First-principles data

Formula	Space group	System	Functional	Remark	Result
HfC	Fm-3m, cubic	one added atom of silver, having taken the site of one C, which it pushed off	r2SCAN	-	net Bader charge of silver -0.77 e; Ag magnetic moment 0 μB; V_rel 26.8 Å3; shortest silver-carbon distance 2.50 angstrom; shortest silver-hafnium distance 2.55 angstrom
O vacancy with 2 N in place of 2 O beside it near the interface of Al2O3 on As-terminated In0.5Ga0.5As(001)	-	1.0 Å into the amorphous Al2O3 from interface 1, the upper As-terminated (001) face of In0.5Ga0.5As against Al2O3	HISS	one site in one model; includes a wider rearrangement of the stack; its depth differs with its charge; not checked against measurements	reaction energy for passivation exchanging atoms with gas-phase N2 and O2, Fermi level at mid-gap of In0.5Ga0.5As, exothermic negative 6.82 eV
tantalum at the Σ5 (210)[001] symmetric tilt grain boundary in bcc tungsten	-	one solute atom per 0.90 nm²	PBEsol	the same calculation in r2SCAN missed its lab check	segregation energy at the most stable site, relative to a substitutional site in bulk W (negative = favorable segregation) -0.28 eV
clean Mo(110)	-	Cl atom (bonded to W) of intact adsorbed WCl5, coverage 0.89 per nm²	RPBE ΔSCF on r2SCAN+rVV10 geometries	its lab check passed, but had no case like this; at best metastable, as a reacted form is lower; a charge-transfer final state, so the main line may lie higher	EB(Cl 2p3/2) (EF = 0, calibrated to one experimental line) 197.40 eV
anatase TiO2	-	N substitutional on O, net spin 2 μB at charge +3 and 1 μB at charge +2, in a metastable form at charge +3	HISS	one charge is never the lowest (negative U); a lower electronic state was found; the host also self-traps holes; such values missed their lab check	vertical hole photoionization energy of the defect in charge state +3 3.66 eV
zinc-blende GaP	-	Mg substitutional on Ga next to a Zn substitutional on Ga, charge -1, spin 1/2, about Cs symmetry, nucleus: P with 4 Ga at 2.35 to 2.37 Å, 3.73 Å from the atom with the most spin, mean of 2 alike	HSE06	probably depends on the cell's size; the isotropic part lacks core polarization	³¹P A-tensor principal component of least magnitude -3.79 MHz; ³¹P hyperfine parameter Ayy (principal value of intermediate magnitude) -3.99 MHz; largest-magnitude principal value of the ³¹P hyperfine tensor 34.7 MHz
V2AlC	P6_3/mmc, hexagonal	Cl in an interstitial position, most stable site, Cl next to 3 Al and 2 V, Cl taken from Cl2 gas	PBEsol on rescaled r2SCAN geometries	not checked against measurements	E_sol (no ZPE) 2.98 eV; solution energy with zero-point vibrational energy (ZPVE) evaluated at the r2SCAN level 3.03 eV
defect complex V_O + 2 H near the heterointerface of an amorphous ZrO2 film on amorphous SiO2	-	0.3 Å into the amorphous ZrO2 from interface 1	TASK	one site in one model; the same calculation in HSE06 missed its lab check	defect level (+2/0) above EV of a-ZrO2 2.62 eV
amorphous InGaZnO_x (In/Ga/Zn molar ratio 1/4/1)	-	Ga atom (bonded to 5 O at 1.87 to 2.08 Å), defect-free, quenched sample 4	LAK on r2SCAN geometries	such values missed their lab check; a learned potential made the glass	⁷¹Ga QCC (C_Q) -18.2 MHz
C	Fd-3m	Be on C's site next to Sn on C's site, in its lowest form at each charge	DD-r2SCAN	-	lowest eigenvalue of the elastic dipole tensor in charge state -1, with the Fermi level at the VBM (positive for lattice expansion) 39.4 eV; middle of the three eigenvalues of the elastic dipole P, charge state q = -1, Fermi level pinned at the VBM, P > 0 for expansion 59.8 eV; P_max(q = -1, EF = E_VBM), largest eigenvalue of the elastic dipole tensor (positive = expansion) 59.8 eV
amorphous indium zinc oxide with an atomic In:Zn ratio of 2:1	-	In atom (neighbours O at 2.01, 2.07, 2.12, 2.17 and 2.40 Å; nearest metal In at 2.93 Å; 2.29 Å from the defect) at an O vacancy (charge +2; the missing O was bonded to 3 In; nearest metals In at 2.3 Å, In at 2.3 Å, In at 2.4 Å, Zn at 3.1 Å and In at 3.6 Å)	r2SCAN ΔSCF	not checked against measurements; a learned potential made the glass; without the cell's charged background, about 0.2 eV higher per unit of positive charge	In 3d core-level shift (CLS) from the mean In binding energy in the pristine film 0.08 eV
the aqueous equilibrium [Ru(OH)4(H2O)2] + C2H5NO2 ⇌ [Ru(C2H4NO2)(OH)3(H2O)] + 2 H2O	-	ligand, in any protonation state: glycinate	r2SCAN-D4/SMD//B3LYP-D4 with no outer waters	not checked against measurements, and ωB97M-V/SMD's mean absolute error on binding constants is 9.3 log units	log Keq at 25 °C 11.3
Ta	Im-3m, cubic	Br in an interstitial position, most stable site, Br next to 6 Ta, Br taken from HBr with release of H2	RPBE on rescaled r2SCAN geometries	not checked against measurements	E_sol (no ZPE) 4.73 eV; solution energy with zero-point vibrational energy (ZPVE) evaluated at the r2SCAN level 4.75 eV
a-InGaZnO4 (6.9 OH/nm²)	-	band of the O-H stretch of OH bonded to Ga (one mode per cell) at the reacting site after the step O-HfCl3* + H2O → O-HfCl2(OH)* + HCl (earlier: HfCl4 binds at O-H and loses Cl as HCl), 1.2 nm² cell	PBEsol	such values missed their lab check in r2SCAN+rVV10; one small patch, and a learned potential made the glass; other bonds also changed, which the equation doesn't show; the product may have lower forms	ν̃_harm 3721 1/cm
4H-SiC	P63mc	Be on Si's site, 4H polytype, charge -1, spin 1/2, on the hexagonal site of Si, about Cs symmetry, nucleus: C with 1 Be at 1.83 Å and 3 Si at 1.84 to 1.85 Å, 3.23 Å from the atom with the most spin	r2SCAN on HSE06 geometries	in a test radical the isotropic part was over 25% off the all-electron value	A_iso(¹³C) 9.95 MHz; dipolar ¹³C hyperfine coupling constant T (A∥ = a_iso + 2T) 3.68 MHz
Si-I	-	substitutional Au impurity next to a substitutional Ge impurity, charge +1, spin 1, about Cs symmetry, nucleus: Si with 3 Si at 2.34 to 2.37 Å and 1 Au at 2.43 Å, 2.43 Å from the atom with the most spin, mean of 2 alike	r2SCAN on HSE06 geometries	the ground state is unsure	local spin population from Voronoi analysis 0.231 electrons
reaction Ru(acac)2(CO)2* + O* → Ru(acac)2(CO)* + CO2* on Ru(0001) precovered with 5.0 O per nm²	-	1.59 nm² cell, acac: acetylacetonate	harmonic transition-state theory on r2SCAN+rVV10//rev-vdW-DF2	the same calculation in rev-vdW-DF2 missed its lab check on clean surfaces' barriers; the barrier may be too low, as DFT didn't follow the whole path; DFT didn't follow the whole path; may be too fast, as any rise to the separated fragments isn't counted	log10 of the forward reaction rate per site in s⁻¹ at unit coverages and 200 °C -5.4; log10 of the forward reaction rate per site in s⁻¹ at unit coverages and 300 °C -2.2; log10 of the forward reaction rate per site in s⁻¹ at unit coverages and 400 °C 0.1
P_Si point defect near the HfO2/Si(001) interface	-	0.4 Å into the Si from interface 1, the upper (001) face of Si against HfO2	r2SCAN	one site in one model; one charge is only metastable; includes a wider rearrangement of the stack; the same calculation in HSE06 missed its lab check	thermodynamic transition level ε(+1/0) relative to the Si valence band maximum 1.29 eV
the reaction CH3OH* → CH3O* + H* on Rh(211) precovered with 1.7 (MeCp) per nm²	-	1.78 nm² cell	RPBE//rev-vdW-DF2	the layer has a lower arrangement that the search missed; any barrier to entering the layer is left out	Ea,app (from the gas-phase reactant) 0.60 eV
amorphous gallium zinc oxide with an atomic Ga:Zn ratio of 1:2	-	Ga atom (neighbours O at 1.82, 1.84 and 1.88 Å; nearest metal Zn at 3.02 Å; 1.88 Å from the defect) with the most spin in its sphere at an O vacancy holding one H (charge 0; as H on metal; the missing O was bonded to 1 Ga and 2 Zn; nearest metals Zn at 1.7 Å, Ga at 1.9 Å, Zn at 2.3 Å, Zn at 3.2 Å and Zn at 3.4 Å)	HSE06 on r2SCAN geometries	a learned potential made the glass; it may ionize in a larger cell; this form is never the stable one in HSE06	s-channel spin population in the atom's projector augmented-wave sphere 0.109 electrons; l = 1 projected spin population in the atom's PAW augmentation sphere 0.115 electrons; d-projected spin population within the atomic PAW sphere 0.008 electrons
the reaction HCN* → CH* + N* on Al/Co-terminated CoAl(110) precovered with 14.3 Al per nm²	-	0.91 nm² cell	RPBE//rev-vdW-DF2	not checked against measurements; the surface itself rearranges	reaction energy E_rxn, non-interacting separate adsorbates -1.38 eV
tetragonal (P42/nmc) ZrO2 with Ca on 3.12% of the cation sites and Nb on 6.25% of the cation sites	-	stress-free, one quasi-random Zr29Nb2CaO64 cell	r2SCAN	the same calculation in r2SCAN+rVV10 missed its lab check	ΔE relative to the polar Pca2_1 phase 19.2 meV per formula unit
amorphous InGaZnO_x (In/Ga/Zn molar ratio 3/2/1)	-	O atom (bonded to 2 In and 2 Zn at 1.93 to 2.29 Å) (the lower in coupling of 2 such), defect-free, quenched sample 7	LAK on r2SCAN geometries	such values missed their lab check; a learned potential made the glass; the sign means little, as η is near 1	NQCC C_Q for ¹⁷O -2.30 MHz
amorphous MgAl2O4 network	-	one Ar atom, at one cell's bottleneck, in a ring of 4 Al, 1 Mg and 5 O atoms, centred 1.29 Å from the nearest atom of the undisturbed glass, closest contact Ar to Al 2.23 Å, at the transition state	r2SCAN+rVV10	a learned potential made the glass; bonds of the glass change; a lower path may be missing	maximum guest harmonic frequency in the frozen-host approximation 390 1/cm; 2nd highest harmonic frequency from the guest-only partial Hessian 250 1/cm
SiO2 on the polar faces of Al0.25Ga0.75N	-	N atom (bonded to 1 Al at 1.90 Å and 3 Ga at 1.95 to 1.97 Å; 3.9 Å from the defect's centre; 5.9 Å into the Al0.25Ga0.75N from the interface at the N face (000-1) of Al0.25Ga0.75N) at interstitial H (charge -1; 4.5 Å into the Al0.25Ga0.75N from the interface at the N face (000-1) of Al0.25Ga0.75N) in a stack	r2SCAN ΔSCF on HSE06 geometries	atoms' shifts narrowly missed their lab check; one small model of the interface	ΔEB(N 1s) relative to the same atom in the defect-free system -0.30 eV
Si on N's site with added H near the interface of Si3N4 on the polar faces of GaN	-	3.9 Å into the GaN from interface 1, the Ga face, (0001), of GaN against Si3N4	r2SCAN	one site in one model; includes a wider rearrangement of the stack; its depth differs with its charge; not checked against measurements	hydrogen binding energy (positive when bound, relative to the free atom) for a charge-conserving reaction at q = +3 1.54 eV; hydrogen binding energy (positive when bound, relative to the free atom) for a charge-conserving reaction at q = +2 2.09 eV; hydrogen binding energy (positive when bound, relative to the free atom) for a charge-conserving reaction at q = +1 2.41 eV; hydrogen binding energy (positive when bound, relative to the free atom) for a charge-conserving reaction at q = 0 2.31 eV; H binding energy Eb (free-atom reference, EF at the GaN VBM, positive = bound) 2.35 eV; binding energy with respect to free atomic hydrogen for a mid-gap Fermi level in GaN (positive means favourable) 1.60 eV
reaction of H3O⁺(aq) with the low-k SiOCH model cluster Si(CH3)(OH)2-OSiH3 that hydrolyzes the Si–O bond	-	2 further explicit waters, etchant at 1 mol/L, associative path	PBE0-D3(BJ)/SMD//B3LYP-D4	this method missed its lab check; probably too high, as the hydronium must stay beside the bond	ΔG(separated reactants → reactant complex) at 25 °C 14.3 kJ/mol; activation free energy ΔG‡ from the isolated reactants to TS1 at 25 °C (H transfer with formation of the Si-O bond) 84.5 kJ/mol; Gibbs free energy change for forming the intermediate adduct from the separated reactants at 25 °C 77.2 kJ/mol; ΔG(TS2, Si–O cleavage + H transfer) vs. separated reactants at 25 °C 88.5 kJ/mol; relative Gibbs energy of the post-reaction complex (25 °C, separated reactants as zero) 41.1 kJ/mol
EtSH adsorbed on bare tetragonal W2N(001), of the β-Mo2N type	-	coverage 0.68 per nm², intact	vdW-DF2	the surface is metastable, as it has a lower form; at best metastable, as a reacted form is lower in r2SCAN+rVV10	shortest S-W bond length between adsorbate and surface 2.56 angstrom
amorphous indium zinc oxide with an atomic In:Zn ratio of 1:2	-	Zn atom (bonded to 5 O; 2.69 Å from the defect) at interstitial H (charge -1; as H on metal; nearest metals Zn at 1.7 Å, Zn at 1.7 Å, Zn at 2.6 Å, Zn at 2.7 Å and Zn at 2.9 Å)	r2SCAN	such values missed their lab check; a learned potential made the glass; usually not the lowest form at this charge; includes a lasting rearrangement of the glass	QCC C_Q for Zn-67 -26.4 MHz; asymmetry ηQ of the quadrupole coupling tensor 0.48
gas-phase metathesis reaction Zr(N(CH3)2)4 + AlH3 ⟶ ZrH(N(CH3)2)3 + AlH2(N(CH3)2)	-	-	PBE0-D3(BJ)//ωB97X-D3(BJ)	not checked against measurements	ΔrH(298 K) -3.0 kJ/mol
hexafluorobutadiene adsorbed on GaN(0001), with NH2 on three in four of the top Ga atoms and NH3 on the rest	-	coverage 0.95 per nm², reacted: split into C4H2NF5 (with NH2 from the surface, unbound) and F (on Ga), 1 C-F bond opened	r2SCAN+rVV10	not checked against measurements; the slab has an unscreened polarization field; other products may be lower	reactive adsorption energy E_ads vs. gas-phase adsorbate (more negative = stronger binding) -2.41 eV
the reaction ScI3* → ScI2* + I* on Al/Sc-terminated Al3Sc(111) precovered with 5.2 C2H5 per nm²	-	1.16 nm² cell	r2SCAN+rVV10//rev-vdW-DF2	the same calculation in rev-vdW-DF2 missed its lab check on clean surfaces' barriers; the layer rearranges into a higher form than its reference, and a lower one may exist; getting through the layer probably has a higher barrier; only an estimate, as no saddle converged; it binds differently on the clean surface	ΔETS relative to the clean surface (gas-phase reference for both) 2.59 eV